Relaxed structures from a DFT study of O on Sb's site at the Ga core of the 30° Shockley partial in GaSb (F-43m)

They can include metastable forms and reference structures, such as a clean host or a free molecule. Learned potentials proposed many of the starting structures, and made any amorphous part.

The defect in the perfect supercell (Ga288OSb287, charge +1), relaxed in r2SCAN:
576
Lattice="22.5373 -21.2484 0 22.5373 21.2484 0 0 0 17.3492" pbc="T T T"
Sb 17.53 -15.057 -0.001
Ga 20.034 -14.168 0
Sb 12.523 -11.511 0
Sb 20.035 -11.511 0.001
Ga 15.027 -10.624 0.001
Ga 22.54 -10.626 0.003
Sb 15.026 -7.968 0.001
Sb 22.546 -7.969 0.005
Sb 29.972 -7.984 0.032
Ga 10.017 -7.082 0
Ga 17.531 -7.08 0.003
Ga 25.051 -7.08 0.005
Sb 10.015 -4.425 0
Sb 17.527 -4.423 0.002
Sb 25.037 -4.426 0.011
Sb 32.542 -4.35 0.033
Ga 12.519 -3.538 0.001
Ga 20.031 -3.54 0.005
Ga 27.535 -3.535 0.016
Sb 5.009 -0.879 -0.002
Sb 12.519 -0.88 -0.001
Sb 20.032 -0.885 0.001
Sb 27.543 -0.883 0.01
Ga 15.021 0.01 -0.001
Ga 22.535 0.001 0.005
Ga 30.05 -0.012 0.005
Sb 30.054 2.646 0.004
Sb 22.538 2.656 0
Ga 25.041 3.541 0.003
Ga 32.556 3.538 0.002
Sb 32.556 6.194 0
Ga 27.549 7.078 0
Ga 35.061 7.08 0
Ga 30.052 10.623 -0.001
Sb 30.049 13.279 -0.002
Ga 32.303 -6.906 0.446
Ga 36.321 -7.071 2.133
Ga 13.757 3.591 2.139
Sb 13.747 6.266 2.113
Ga 16.271 7.087 2.15
Sb 16.276 9.739 2.148
Ga 11.26 10.61 2.134
Ga 18.776 10.628 2.149
Sb 18.709 13.281 2.113
Ga 21.235 14.162 2.137
Ga 21.287 -17.708 2.167
Sb 21.29 -15.051 2.168
Sb 28.796 -15.049 2.168
Ga 16.28 -14.168 2.168
Ga 23.795 -14.166 2.168
Sb 16.28 -11.511 2.169
Sb 23.797 -11.51 2.169
Sb 31.296 -11.507 2.177
Ga 11.271 -10.625 2.169
Ga 18.784 -10.624 2.171
Ga 26.304 -10.627 2.17
Sb 11.27 -7.968 2.17
Sb 18.785 -7.967 2.172
Sb 26.278 -7.971 2.189
Ga 13.775 -7.081 2.171
Ga 21.291 -7.082 2.174
Ga 28.766 -7.06 2.242
Sb 6.258 -4.425 2.166
Sb 13.772 -4.424 2.17
Sb 21.284 -4.427 2.175
Sb 28.777 -4.412 2.197
Sb 36.307 -4.423 2.177
Ga 8.762 -3.536 2.166
Ga 16.275 -3.537 2.171
Ga 23.786 -3.54 2.181
Ga 31.269 -3.519 2.242
Ga 38.813 -3.54 2.167
Sb 1.245 -0.889 2.165
Sb 8.763 -0.877 2.165
Sb 16.275 -0.879 2.166
Sb 23.788 -0.885 2.176
Sb 31.299 -0.871 2.189
Sb 38.813 -0.886 2.168
Ga 3.751 -0.001 2.166
Ga 11.266 0.012 2.164
Ga 18.781 0.001 2.17
Ga 26.291 0.001 2.18
Ga 33.812 -0.009 2.17
Ga 41.318 -0.001 2.167
Sb 33.81 2.648 2.168
Sb 3.754 2.656 2.167
Sb 11.266 2.674 2.16
Sb 18.781 2.657 2.163
Sb 26.294 2.655 2.173
Sb 41.32 2.654 2.167
Ga 6.258 3.543 2.168
Ga 21.286 3.54 2.168
Ga 28.8 3.534 2.173
Ga 36.313 3.536 2.167
Sb 21.287 6.196 2.162
Sb 28.802 6.191 2.169
Sb 36.313 6.193 2.168
Ga 8.761 7.084 2.168
Ga 23.792 7.081 2.166
Ga 31.305 7.08 2.17
Sb 23.79 9.737 2.161
Sb 31.305 9.736 2.168
Ga 26.296 10.619 2.166
Sb 26.29 13.277 2.163
Ga 28.795 14.166 2.166
Sb 21.269 16.817 2.159
Ga 23.779 17.703 2.162
Sb 33.824 -7.981 2.264
Sb 22.537 -18.593 4.336
Ga 25.041 -17.708 4.337
Sb 17.533 -15.051 4.337
Sb 25.041 -15.052 4.338
Ga 20.038 -14.165 4.337
Ga 27.544 -14.169 4.339
Sb 12.524 -11.511 4.337
Sb 20.039 -11.509 4.339
Sb 27.543 -11.512 4.343
Ga 15.029 -10.624 4.339
Ga 22.544 -10.626 4.341
Sb 15.031 -7.966 4.341
Sb 22.538 -7.969 4.349
Ga 10.014 -7.082 4.337
Ga 17.538 -7.079 4.345
Sb 10.013 -4.424 4.336
Sb 17.529 -4.421 4.342
Sb 40.064 -4.428 4.332
Ga 5.002 -3.543 4.333
Ga 12.517 -3.536 4.336
Ga 20.034 -3.541 4.345
Ga 35.06 -3.533 4.35
Sb 5.003 -0.886 4.335
Sb 12.516 -0.877 4.333
Sb 20.033 -0.886 4.34
Sb 35.061 -0.882 4.343
Sb 42.569 -0.886 4.335
Ga -0.001 -0.001 4.335
Ga 7.508 0 4.335
Ga 15.016 0.02 4.325
Ga 22.538 -0.001 4.346
Ga 37.567 0.002 4.339
Sb 7.509 2.657 4.336
Sb 15.013 2.682 4.311
Sb 22.538 2.654 4.339
Sb 30.053 2.656 4.347
Sb 37.565 2.656 4.338
Ga 10.012 3.543 4.333
Ga 17.525 3.544 4.327
Ga 25.043 3.539 4.343
Ga 32.56 3.536 4.34
Ga 40.07 3.542 4.337
Sb 10.015 6.2 4.333
Sb 17.525 6.198 4.318
Sb 25.044 6.195 4.337
Sb 32.559 6.193 4.338
Ga 12.518 7.088 4.318
Ga 20.03 7.085 4.324
Ga 27.551 7.072 4.341
Ga 35.062 7.081 4.337
Sb 12.522 9.744 4.305
Sb 20.031 9.741 4.317
Sb 27.549 9.731 4.335
Ga 15.028 10.622 4.314
Ga 22.535 10.625 4.325
Ga 30.051 10.622 4.336
Sb 15.021 13.276 4.304
Sb 22.51 13.28 4.309
Sb 30.046 13.279 4.336
Ga 17.524 14.165 4.317
Ga 25.022 14.163 4.322
Sb 25.033 16.819 4.331
Ga 20.031 17.707 4.333
Ga 30.043 -10.628 4.35
Sb 30.037 -7.971 4.383
Ga 25.036 -7.078 4.365
Ga 32.524 -7.061 4.425
Sb 25.034 -4.425 4.355
Sb 32.553 -4.414 4.383
Ga 27.531 -3.531 4.373
Sb 27.542 -0.88 4.354
Ga 30.045 0.003 4.365
Ga 21.287 -17.707 6.506
Sb 21.287 -15.051 6.507
Sb 28.797 -15.052 6.506
Ga 16.282 -14.165 6.507
Ga 23.791 -14.166 6.508
Sb 16.282 -11.508 6.507
Sb 23.792 -11.511 6.512
Sb 31.302 -11.513 6.509
Ga 11.27 -10.625 6.506
Ga 18.787 -10.622 6.509
Ga 26.295 -10.626 6.515
Sb 11.268 -7.968 6.506
Sb 18.794 -7.965 6.516
Sb 26.294 -7.97 6.531
Ga 13.773 -7.08 6.507
Ga 21.303 -7.082 6.528
Ga 36.313 -7.079 6.476
Sb 6.253 -4.428 6.504
Sb 13.769 -4.421 6.506
Sb 21.287 -4.426 6.518
Sb 28.796 -4.425 6.533
Sb 36.314 -4.427 6.509
Ga 8.758 -3.542 6.504
Ga 16.271 -3.528 6.506
Ga 23.79 -3.542 6.528
Ga 38.818 -3.539 6.502
Sb 1.25 -0.887 6.504
Sb 8.759 -0.885 6.504
Sb 16.267 -0.868 6.5
Sb 23.791 -0.887 6.518
Sb 31.305 -0.885 6.531
Sb 38.816 -0.885 6.506
Ga 3.754 -0.001 6.504
Ga 11.263 0.002 6.504
Ga 18.777 0.001 6.505
Ga 26.295 -0.001 6.527
Ga 33.81 0 6.515
Ga 41.321 0.001 6.505
Sb 3.755 2.655 6.505
Sb 11.265 2.659 6.502
Sb 18.777 2.656 6.497
Sb 26.296 2.653 6.516
Sb 33.81 2.655 6.511
Sb 41.321 2.656 6.506
Ga 6.258 3.54 6.505
Ga 13.77 3.542 6.493
Ga 21.282 3.543 6.503
Ga 28.805 3.524 6.526
Ga 36.315 3.542 6.508
Sb 13.775 6.196 6.483
Sb 21.282 6.199 6.495
Sb 28.803 6.184 6.513
Sb 36.315 6.197 6.507
Ga 8.762 7.079 6.503
Ga 16.279 7.078 6.488
Ga 23.788 7.083 6.501
Ga 31.305 7.078 6.507
Sb 16.283 9.734 6.479
Sb 23.789 9.739 6.495
Sb 31.303 9.735 6.505
Ga 11.266 10.62 6.476
Ga 18.786 10.622 6.488
Ga 26.294 10.622 6.5
Sb 18.784 13.277 6.482
Sb 26.276 13.278 6.497
Ga 21.285 14.165 6.491
Ga 28.785 14.164 6.501
Sb 21.282 16.82 6.501
Ga 23.786 17.706 6.502
Sb 33.815 -7.974 6.557
Ga 28.789 -7.077 6.553
Ga 31.294 -3.535 6.553
Sb 12.536 9.721 8.623
Ga 15.036 10.616 8.645
Sb 15.047 13.271 8.623
Sb 22.538 -18.593 8.675
Ga 25.042 -17.708 8.675
Sb 17.534 -15.051 8.676
Sb 25.043 -15.052 8.676
Ga 20.039 -14.164 8.678
Ga 27.546 -14.167 8.675
Sb 12.523 -11.512 8.675
Sb 20.039 -11.507 8.679
Sb 27.551 -11.511 8.68
Ga 15.027 -10.624 8.676
Ga 22.544 -10.623 8.682
Ga 30.055 -10.632 8.684
Sb 15.026 -7.967 8.676
Sb 22.567 -7.967 8.699
Sb 30.061 -7.976 8.71
Ga 10.011 -7.082 8.673
Ga 17.529 -7.077 8.678
Ga 25.082 -7.084 8.722
Ga 32.55 -7.08 8.731
Sb 10.012 -4.425 8.674
Sb 17.524 -4.419 8.676
Sb 25.05 -4.43 8.698
Sb 32.566 -4.434 8.71
Sb 40.067 -4.428 8.668
Ga 5.002 -3.543 8.674
Ga 12.516 -3.537 8.675
Ga 20.029 -3.539 8.682
Ga 27.553 -3.547 8.707
Ga 35.068 -3.544 8.683
Sb 5.004 -0.886 8.674
Sb 12.515 -0.879 8.675
Sb 20.029 -0.883 8.676
Sb 27.552 -0.893 8.697
Sb 35.063 -0.89 8.68
Sb 42.571 -0.886 8.673
Ga 0 0 8.673
Ga 7.508 -0.001 8.674
Ga 15.018 0.012 8.675
Ga 22.533 0.002 8.681
Ga 30.065 -0.039 8.722
Ga 37.566 0 8.675
Sb 30.06 2.627 8.697
Sb 7.51 2.655 8.673
Sb 15.017 2.671 8.672
Sb 22.535 2.658 8.674
Sb 37.566 2.655 8.676
Ga 10.013 3.541 8.671
Ga 17.528 3.538 8.667
Ga 25.039 3.543 8.68
Ga 32.556 3.536 8.681
Ga 40.071 3.542 8.675
Sb 10.017 6.197 8.669
Sb 17.531 6.191 8.657
Sb 25.041 6.198 8.672
Sb 32.557 6.192 8.677
Ga 12.523 7.071 8.653
Ga 20.034 7.082 8.666
Ga 27.547 7.08 8.675
Ga 35.061 7.079 8.676
Sb 20.04 9.738 8.656
Sb 27.545 9.736 8.671
Ga 22.542 10.624 8.665
Ga 30.05 10.623 8.673
Sb 22.522 13.279 8.671
Sb 30.042 13.28 8.671
Ga 17.542 14.166 8.652
Ga 25.03 14.164 8.673
Sb 25.034 16.82 8.673
Ga 20.033 17.708 8.67
Ga 21.288 -17.706 10.844
Sb 21.292 -15.05 10.846
Sb 28.801 -15.049 10.842
Ga 16.279 -14.169 10.845
Ga 23.797 -14.163 10.847
Sb 16.279 -11.512 10.845
Sb 23.799 -11.506 10.849
Sb 31.313 -11.505 10.849
Ga 11.27 -10.625 10.843
Ga 18.783 -10.623 10.846
Ga 26.304 -10.62 10.85
Sb 11.266 -7.968 10.842
Sb 18.784 -7.966 10.847
Ga 13.771 -7.081 10.844
Ga 36.342 -7.097 10.782
Sb 6.257 -4.425 10.842
Sb 13.769 -4.424 10.844
Sb 36.31 -4.44 10.848
Ga 8.761 -3.538 10.844
Ga 16.272 -3.535 10.846
Ga 38.809 -3.546 10.834
Sb 1.247 -0.887 10.844
Sb 8.762 -0.88 10.844
Sb 16.272 -0.877 10.843
Sb 38.815 -0.891 10.842
Ga 3.753 0 10.843
Ga 11.265 0.009 10.844
Ga 18.777 0.003 10.844
Ga 33.807 -0.012 10.849
Ga 41.319 -0.002 10.841
Sb 33.807 2.645 10.848
Sb 3.756 2.656 10.844
Sb 11.266 2.668 10.844
Sb 18.779 2.658 10.839
Sb 26.293 2.655 10.848
Sb 41.321 2.654 10.844
Ga 6.26 3.543 10.841
Ga 21.283 3.542 10.842
Ga 36.312 3.533 10.846
Ga 13.765 3.563 10.844
Sb 13.767 6.227 10.842
Sb 21.286 6.197 10.836
Sb 28.8 6.192 10.844
Sb 36.312 6.19 10.845
Ga 8.765 7.09 10.835
Ga 16.283 7.071 10.825
Ga 23.79 7.083 10.841
Ga 31.303 7.08 10.844
Sb 16.303 9.721 10.799
Sb 23.789 9.739 10.837
Sb 31.303 9.737 10.842
Ga 11.293 10.6 10.782
Ga 18.795 10.622 10.825
Ga 26.294 10.622 10.841
Sb 18.753 13.275 10.841
Sb 26.287 13.279 10.841
Ga 21.264 14.164 10.843
Ga 28.793 14.166 10.842
Sb 21.274 16.818 10.843
Ga 23.782 17.705 10.843
Sb 26.369 -7.968 10.894
Sb 33.86 -8.006 10.869
Ga 21.289 -7.082 10.853
Ga 28.907 -7.088 10.93
Sb 21.284 -4.426 10.85
Sb 28.817 -4.441 10.881
Ga 31.343 -3.643 10.93
Ga 23.786 -3.539 10.857
Sb 31.327 -0.958 10.893
Sb 23.787 -0.884 10.851
Ga 26.29 0.001 10.856
Ga 28.799 3.536 10.851
Sb 22.538 -18.595 13.013
Ga 25.044 -17.705 13.013
Sb 17.531 -15.056 13.013
Sb 25.05 -15.05 13.015
Ga 20.035 -14.168 13.013
Ga 27.555 -14.163 13.014
Sb 12.522 -11.511 13.012
Sb 20.036 -11.511 13.014
Sb 27.553 -11.509 13.014
Ga 15.026 -10.624 13.013
Ga 22.541 -10.625 13.015
Ga 30.049 -10.621 13.021
Sb 15.025 -7.967 13.013
Sb 22.547 -7.969 13.019
Ga 10.015 -7.082 13.012
Ga 17.53 -7.08 13.015
Ga 25.052 -7.083 13.023
Sb 10.014 -4.425 13.012
Sb 17.526 -4.423 13.014
Sb 25.041 -4.428 13.024
Sb 40.046 -4.437 13.008
Ga 5.006 -3.539 13.012
Ga 12.518 -3.538 13.013
Ga 20.03 -3.539 13.017
Ga 27.541 -3.539 13.027
Ga 35.055 -3.543 13.021
Sb 5.008 -0.881 13.012
Sb 12.518 -0.88 13.011
Sb 20.03 -0.884 13.014
Sb 27.546 -0.886 13.024
Sb 35.06 -0.894 13.014
Sb 42.563 -0.892 13.012
Ga 7.512 0.008 13.013
Ga 15.02 0.011 13.012
Ga 22.533 0.002 13.017
Ga 30.053 -0.012 13.022
Ga 37.563 -0.012 13.013
Sb 30.054 2.645 13.017
Sb 37.563 2.645 13.014
Sb 7.515 2.668 13.012
Sb 15.02 2.671 13.009
Sb 22.536 2.657 13.012
Ga 17.528 3.544 13.008
Ga 25.04 3.542 13.015
Ga 32.556 3.537 13.014
Ga 40.066 3.535 13.013
Ga 10.016 3.556 13.014
Sb 10.019 6.221 13.008
Sb 17.531 6.199 13.001
Sb 25.042 6.197 13.01
Sb 32.556 6.193 13.012
Ga 12.51 7.115 13.021
Ga 20.035 7.082 13.004
Ga 27.548 7.079 13.012
Ga 35.06 7.08 13.012
Sb 20.034 9.737 13
Sb 27.547 9.736 13.009
Sb 12.541 9.793 12.969
Ga 15.059 10.601 12.955
Ga 22.538 10.623 13.007
Ga 30.051 10.623 13.011
Sb 14.982 13.243 12.969
Sb 22.525 13.279 13.007
Sb 30.047 13.28 13.01
Ga 17.497 14.165 13.021
Ga 25.034 14.165 13.009
Sb 25.038 16.822 13.01
Ga 20.021 17.702 13.013
Ga 22.533 21.246 13.013
Sb 30.236 -7.985 13.117
Sb 32.631 -4.598 13.117
Ga 32.91 -7.335 13.281
O 34.106 -8.18 14.658
Ga 33.909 -10.155 14.996
Ga 35.903 -7.336 14.996
Ga 21.273 -17.725 15.18
Sb 21.281 -15.063 15.181
Sb 28.85 -14.984 15.179
Ga 16.279 -14.168 15.18
Ga 23.787 -14.173 15.181
Sb 16.279 -11.511 15.181
Sb 23.791 -11.514 15.184
Sb 31.424 -11.341 15.162
Ga 11.27 -10.625 15.18
Ga 18.783 -10.624 15.182
Ga 26.296 -10.629 15.18
Sb 11.268 -7.968 15.18
Sb 18.785 -7.967 15.184
Sb 26.31 -7.972 15.187
Ga 13.773 -7.081 15.182
Ga 21.29 -7.082 15.186
Ga 28.811 -7.072 15.168
Sb 36.192 -4.599 15.161
Sb 6.258 -4.426 15.179
Sb 13.771 -4.424 15.181
Sb 21.283 -4.427 15.186
Sb 28.791 -4.424 15.198
Ga 31.294 -3.561 15.168
Ga 38.733 -3.645 15.175
Ga 8.763 -3.539 15.18
Ga 16.273 -3.535 15.183
Ga 23.785 -3.539 15.189
Sb 38.77 -0.959 15.178
Sb 1.258 -0.877 15.179
Sb 8.763 -0.88 15.18
Sb 16.273 -0.877 15.18
Sb 23.787 -0.885 15.186
Sb 31.309 -0.903 15.186
Ga 3.766 0.019 15.18
Ga 11.267 0.006 15.18
Ga 18.779 0.002 15.182
Ga 26.29 0.001 15.188
Ga 33.809 -0.005 15.179
Ga 41.283 -0.043 15.179
Sb 33.807 2.65 15.183
Sb 41.302 2.625 15.18
Sb 3.778 2.682 15.18
Sb 11.268 2.666 15.178
Sb 18.781 2.657 15.177
Sb 26.294 2.655 15.184
Ga 21.285 3.542 15.18
Ga 28.8 3.534 15.184
Ga 36.312 3.537 15.18
Ga 6.287 3.59 15.179
Ga 13.767 3.558 15.178
Sb 13.773 6.223 15.171
Sb 21.286 6.197 15.174
Sb 28.801 6.191 15.181
Sb 36.312 6.193 15.18
Ga 16.283 7.092 15.167
Ga 23.791 7.082 15.178
Ga 31.304 7.08 15.181
Ga 8.834 7.195 15.175
Sb 16.27 9.746 15.162
Sb 23.791 9.737 15.175
Sb 31.304 9.736 15.179
Ga 18.776 10.618 15.167
Ga 26.295 10.622 15.178
Sb 18.76 13.274 15.17
Sb 26.288 13.278 15.177
Ga 21.272 14.168 15.176
Ga 28.794 14.166 15.179
Sb 21.281 16.822 15.177
Ga 23.79 17.713 15.178
Sb 12.477 9.911 17.226
Sb 14.85 13.265 17.225
Sb 22.537 -18.596 17.347
Ga 25.043 -17.706 17.346
Sb 25.048 -15.049 17.347
Ga 27.553 -14.162 17.345
Sb 27.559 -11.505 17.344
Ga 30.074 -10.643 17.343
Sb 40.037 -4.441 17.339
Ga 35.083 -3.56 17.343
Ga 5.007 -3.537 17.347
Sb 35.058 -0.902 17.344
Sb 42.559 -0.895 17.345
Ga 7.513 0.011 17.346
Ga 37.561 -0.012 17.345
Sb 37.562 2.645 17.346
Sb 7.516 2.673 17.346
Sb 15.022 2.67 17.343
Ga 17.529 3.545 17.343
Ga 40.066 3.534 17.347
Ga 10.018 3.563 17.34
Sb 10.019 6.232 17.34
Sb 17.529 6.2 17.336
Sb 25.043 6.196 17.347
Ga 20.035 7.082 17.342
Ga 12.487 7.197 17.28
Sb 20.032 9.738 17.336
Sb 27.548 9.735 17.346
Ga 15.02 10.629 17.341
Ga 22.537 10.622 17.341
Sb 22.526 13.278 17.341
Ga 17.412 14.16 17.279
Ga 25.035 14.165 17.345
Sb 25.039 16.822 17.346
Ga 20.016 17.698 17.339
Ga 22.53 21.244 17.345
